Simulation summary

r2SCAN+rVV10 run on a 5-layer stack of BN in Ab Bc Ca Ab Ba stacking, sites lettered from the bottom, anions in capitals (remark: not checked against measurements) finished: VBM at K relative to the vacuum level above = -5.725 eV, proportion of the valence-band-edge state localised in layer 1 from the bottom = 100 %, proportion of the valence-band-edge state localised in layer 2 from the bottom = 0.00 %, proportion of the valence-band-edge state localised in layer 3 from the bottom = 0.00 %, proportion of the valence-band-edge state localised in layer 4 from the bottom = 0.00 %, proportion of the valence-band-edge state localised in layer 5 from the bottom = 0.00 %
HSE06 + Boltzmann transport with a constant mean free path run on SrHg [Pm-3m], r2SCAN structure (remark: the same calculation in r2SCAN missed its lab check) finished: single-band carrier concentration at 295 K from the absolute value of the mean RH = 10.8 ×10²² cm⁻³, carrier Hall mobility normalised to a mean free path of 1 nm at 295 K = 0.427 cm2/V·s
RPBE ΔSCF on r2SCAN+rVV10 geometries run on CoSi2(111) (bare, Si-Co-Si termination), S atom (bonded to O and 2 Cl, and to Co of the surface) of intact adsorbed SOCl2, coverage 0.91 per nm² (remark: its lab check passed, but had no case like this; at best metastable, as a reacted form is lower) finished: Fermi-referenced S 2p3/2 XPS binding energy calibrated to a single measured peak = 165.41 eV
DD-RSH-CAM run on GaAl7N8 [Cm], B in an interstitial position (B_i), an ordered alloy (remark: a lower state may be missing; this method missed its lab check) finished: (+3/+2) defect level above the top of the valence band = 3.03 eV, (+3/+2) defect level below the bottom of the conduction band = 2.96 eV, (+2/+1) defect level above the top of the valence band = 3.44 eV, (+2/+1) defect level below the bottom of the conduction band = 2.55 eV, (+1/0) defect level above the top of the valence band = 4.16 eV, (+1/0) defect level below the bottom of the conduction band = 1.82 eV
LDA on r2SCAN+rVV10 geometries run on 180° domain wall of (010) orientation in HfO2 in its polar orthorhombic Pca2_1 structure, with the tetragonal pattern reversed and the polar layers shifted by half a cell, at +2% biaxial strain across the polar axis (remark: not checked against measurements; the path didn't fully converge) finished: Em of the whole wall for one step, with O retained in its cation tetrahedron = 328.8 mJ/m²
PBEsol run on fcc Ir [Fm-3m], migration of the Nb_Ir–V_Ir pair, path: the lowest for long-range travel (remark: a rival form or path lies close; this method missed its lab check) finished: ΔVm (> 0 if the migration barrier rises under compression) = 3.2 Å^3, dE_m/dε for in-plane biaxial strain, (111) plane (ε > 0 in tension, min. over orientations) = -166 meV/%, strain derivative of the migration barrier for biaxial strain in the (111) plane (tensile positive), maximum over orientations = -64 meV/%, minimum strain derivative of the migration barrier over orientations, uniaxial stress along [100] (tensile strain positive) = -205 meV/%, (∂Em/∂ε)_max over orientations, uniaxial stress along [100], tension positive = 77 meV/%
PBEsol ΔSCF on r2SCAN+rVV10 geometries run on a-SiO2 (4.1 Si-CH3/nm²), Cl atom (bonded to Hf; Cl-Hf 2.32 Å; one of 2 alike) of intact adsorbed HfCl4, coverage 0.69 per nm² (remark: its lab check passed, but had no case like this; one small patch, and a learned potential made the glass; at best metastable, as a reacted form is lower) finished: binding energy Eb of the chlorine 2p3/2 level with respect to the vacuum level of the surface without adsorbates (calibrated to one measured line) = 203.67 eV
ωB97X-D3(BJ) run on gaseous Ru(CO)3(OH2), name: aquatricarbonylruthenium finished: min. Ru-C distance (centre to ligand) = 1.832 Å, maximum Ru–C distance (central atom to ligand) = 1.907 Å, distance from the ruthenium centre to a ligand oxygen atom = 2.211 Å, smallest angle between two Ru–C bonds at the same Ru atom = 88 degrees, maximum C–Ru–C valence angle = 141 degrees, smallest C–Ru–O valence angle = 94 degrees
ωB97M-V//PBE0-D3(BJ) run on gas-phase reaction ZnH(OMe) → Zn + MeOH (remark: not checked against measurements) finished: ΔrH(298 K) = 20.3 kJ/mol, G(products) − G(reactants) at 298 K and 1 bar = -10 kJ/mol, G(products) − G(reactants) at 500 K and 1 bar = -32 kJ/mol, G(products) − G(reactants) at 700 K and 1 bar = -53 kJ/mol
r2SCAN ΔSCF on HSE06 geometries run on SiO2 on the polar faces of 4H-SiC, C atom (bonded to 1 C at 1.37 Å and 2 Si at 1.79 to 1.80 Å; bonded to the added C; 3.3 Å into the 4H-SiC from the interface at the Si face (0001) of 4H-SiC) at interstitial C (charge 0; spin moment 2 μB; 4.2 Å into the 4H-SiC from the interface at the Si face (0001) of 4H-SiC) in a stack (remark: atoms' shifts narrowly missed their lab check; one small model of the interface; the mean of any spin-split line) finished: C 1s BE shift vs. the same atom without the defect = -0.38 eV
LDA on r2SCAN+rVV10 geometries run on free-standing (001) slab of polar orthorhombic (Pca21) HfO2 with 6 cation layers, polar axis c, 1×2 cell, with 2 × (OH⁻ added on the positive face and H⁺ added on the negative face), doped with 1 Al for Hf and 1 interstitial H per 52 Å² cell, dopants in the middle layers (remark: not checked against measurements) finished: solution energy (corundum and H2O consumed, monoclinic HfO2 formed) = 0.411 eV per Al
ωB97X-D3(BJ) run on gaseous Ti(MeCp)I3⁺, doublet, rearranged, cation of: triiodo(methylcyclopentadienyl)titanium finished: Hirshfeld charge q(Ti) = 0.26 e, lowest Hirshfeld partial charge on any I atom = 0.04 e, maximum Hirshfeld partial charge among the I atoms = 0.16 e, unpaired spin population on titanium from Hirshfeld analysis = -0.01, lowest Hirshfeld spin population on a single I atom = 0.01, max. Hirshfeld spin on any one I atom = 0.49
r2SCAN-D4//ωB97X-D3(BJ) run on gas-phase dissociative electron attachment e⁻ + BH2(NMe3) → BH(NMe3) + H⁻ (remark: not checked against measurements; a ground state's spin is unsure) finished: thermodynamic energy threshold E_thr at 0 K = 3.72 eV
a collision-limit estimate on CCSD(T)//PBE0-D3(BJ) run on gas-phase reaction BiMe2Et → BiMe2 + Et (remark: not checked against measurements) finished: log10 of the upper-bound first-order rate constant (s⁻¹) in the high-pressure limit at 200 °C = -3.3, log10 of the upper-bound first-order rate constant (s⁻¹) in the high-pressure limit at 300 °C = 0.6, log10 of the upper-bound first-order rate constant (s⁻¹) in the high-pressure limit at 400 °C = 3.4
rev-vdW-DF2 run on the reaction CH3C(CH)O* + O* → CH3C(C)O* + OH* on Mo(110) finished: carbon-hydrogen distance in the activated complex (bond being broken) = 1.54 Å, transition-state H–O distance for the bond being formed = 1.19 Å, imaginary frequency of the transition state (magnitude, rigid slab) = 1370 cm^-1, net adsorbate charge at the transition state from Bader analysis = -2.19 e, ZPE correction to Ea,fwd = -0.11 eV
B2GP-PLYP-D3(BJ)//ωB97X-D3(BJ) run on gas-phase dissociative ionization e⁻ + Ir(hfac)(C2H4) → Ir(C2H4)⁺ + hfac + 2 e⁻, hfac: hexafluoroacetylacetonato (remark: not checked against measurements) finished: thermodynamic energy threshold E_thr at 0 K = 11.77 eV
rev-vdW-DF2//r2SCAN+rVV10 run on bare α-Al2O3(0001), reaction Al* + Hacnac(g) → Al(acnac)* + H* (on O) (acnac = 4-iminopent-2-en-2-olate) at a top Al atom (originally bonded to 3 O), 1.37 nm² cell (remark: not checked against measurements) finished: reaction energy for uptake of the ligand = -2.80 eV
scalar-relativistic LDA run on isolated system of one neutral titanium atom and one neutral vanadium atom, lowest electronic state found, spin-unrestricted (remark: unlike r2SCAN's) finished: number of unpaired electrons (nα − nβ) at r = 1.4 Å = 3
PBE0-D3(BJ) run on the gas-phase reaction SiMe2Cl2 + HF → SiMeFCl2 + CH4 finished: absolute wavenumber of the transition state's imaginary normal mode = 878 cm^-1, internuclear distance of the partially broken F-H bond in the activated complex = 1.231 Å, internuclear distance of the partially broken Si-C bond in the activated complex = 2.107 Å, length of the incipient C-H bond at the first-order saddle point = 1.293 Å, length of the incipient Si-F bond at the first-order saddle point = 1.913 Å
PBE0-D3(BJ)/SMD//B3LYP-D4 with no outer waters run on the aqueous half-reaction [RuO4(OH)]⁻ + H⁺ + e⁻ ⇌ [RuO4]⁻ + H2O (remark: the same calculation in ωB97M-V/SMD missed its lab check; the method's mean absolute error on like measurements is 0.38 V) finished: standard half-cell reduction potential versus SHE = 2.58 V
RPBE//r2SCAN+rVV10 run on otherwise clean Ge(001)-2×1 with an in-plane strain of +1.5%, reaction SiH2* → SiH* + H* (decomposition of an adsorbed fragment; the group's H moves to a surface Ge atom that is bonded to its site) bridging neighbouring atoms of two dimers in one row (Ge and Ge), 2.64 nm² cell (remark: not checked against measurements) finished: reaction energy to the product at the most stable site found = -0.38 eV
r²SCAN run on a-In–Ga–Zn–O with cation ratio In:Ga:Zn = 2:1:1, O atom (bonded to 2 In, 1 Ga and 1 Zn; 2.83 Å from the defect) at interstitial H (charge -1; as H on metal; nearest metals In at 1.8 Å, Ga at 2.6 Å, Zn at 2.7 Å, Zn at 2.7 Å and In at 2.7 Å) (remark: such values missed their lab check; a learned potential made the glass; usually not the lowest form at this charge; includes a lasting rearrangement of the glass) finished: C_Q(¹⁷O) = 4.13 MHz, EFG asymmetry parameter η = 0.48
transition-state theory on r2SCAN+rVV10 run on bare W(110), reaction BuPO3H2 → C4H10O3P* + H* (by C-H scission; BuPO3H2 = butylphosphonic acid), 1.13 nm² cell, gas at 10 Pa (remark: this method missed its lab check on sticking probabilities; with estimated vibrations) finished: lg(A/s⁻¹) for the forward reaction of the adsorbed reactant, T = 250 °C = 12.6, log10 of the rate constant from the adsorbed state in s⁻¹ at 250 °C = 7.3
RPBE run on S diffusion along the coincidence interface of Cu(111) with β-Si3N4(0001), matched at 9:1 surface cells, rotated by 0°, Si3N4 strained by -0.3% and -0.3% (remark: the same calculation in r2SCAN missed its lab check; an idealized interface; may depend on the cell's width) finished: Q = E_f + Em along [-101] (E_f = 0 if no defect must form) = 1.29 eV, Q = E_f + Em along [1-21] (E_f = 0 if no defect must form) = 1.29 eV, activation energy in the easiest direction minus the bulk value = 0.00 eV, minimum Qgb plus segregation energy, relative to lattice diffusion = -1.06 eV
PBEsol run on pseudomorphic vanadium on a bare TiN (111) surface terminated by titanium (remark: the same calculation in r2SCAN+rVV10 missed its lab check on wetting; the slab's magnetism may be an artefact) finished: layer 1 addition energy per atom, relative to the equilibrium bulk metal (negative: wets) = 0.66 eV, Δγ for the first monolayer, bulk-metal reference = 1.37 J m-2
ωB97M-V//ωB97X-D3(BJ) run on gas-phase dissociation SiH(NHMe)⁻ → SiH + NHMe⁻ (remark: not checked against measurements; more diffuse functions might bind the anion more; the ion is at best metastable) finished: ΔE of dissociation at 0 K = 3.85 eV
ωB97M-V without VV10//ωB97X-D3(BJ) run on gaseous Mo(dmae), name: (2-dimethylaminoethoxo)molybdenum finished: μ_tot = 4.97 D
r2SCAN+rVV10 run on AlN(10-10), with one NH2 on each top Al and one H on each top N, after replacing 4.3 NH2 per nm² by F, removal of one surface atom as AlF3(g), 0.93 nm² cell (remark: not checked against measurements; an upper bound) finished: removal energy at the easiest site found, with any ligands taken from the surface = 7.81 eV
transition-state theory on optB88-vdW//r2SCAN+rVV10 run on bare Cu(111) slab, reaction Ru(tmm)(CO)3 → Ru(tmm)(CO)2* + CO* (Ru(tmm)(CO)3 = tricarbonyl(trimethylenemethane)ruthenium) at a full inhibitor layer of ethanol (bound by EtOH → C2H5O* + ½ H2; 4.7 per nm²), less one molecule per cell,, 1.48 nm² cell, gas at 10 Pa (remark: not checked against measurements; from a constrained structure, not a true saddle; the inhibitors move aside, over an unknown barrier; the top may be a constrained point on the way into the layer; with estimated vibrations) finished: Arrhenius activation energy of the reaction from the adsorbed state at 250 °C = 1.47 eV, log10 of the rate constant from the adsorbed state in s⁻¹ at 250 °C = -0.6, lg(k_rev/s⁻¹), T = 250 °C = 3.2, log10 of the forward rate per site in s⁻¹ at 250 °C, ignoring the reverse reaction = -7.7
rev-vdW-DF2 run on Ta–F bond scission of TaF* to Ta* + F* over the Al termination of Al3Ta(110) finished: tantalum-fluorine distance in the activated complex (bond being broken) = 3.05 Å, imaginary frequency of the transition state (magnitude, rigid slab) = 148 cm^-1, net adsorbate charge at the transition state from Bader analysis = -1.37 e, ZPE correction to Ea,fwd = -0.02 eV
r2SCAN+rVV10 run on GaN(0001) with 75% of the surface Ga atoms terminated by NH2 and 25% by NH3, after replacement of 8.6 NH2/nm² with F, 1.05 nm² cell (remark: the polar slab has an unscreened field) finished: number of back bonds broken in the simulation cell = 0.0
PBEsol run on perovskite SrHfO3 with 1 Sc substituting for Hf and 1 H interstitial per 8 formula units, lowest arrangement found, stress-free, space group P1, pseudocubic axes a ≤ b ≤ c, single domain at 0 K and fixed strain (remark: the same calculation in r2SCAN+rVV10 missed its lab check) finished: avg. static dielectric constant κ = 28.4, static εr (E ∥ a) = 26.2, static permittivity εb = 27.9, static dielectric tensor component εcc = 31.2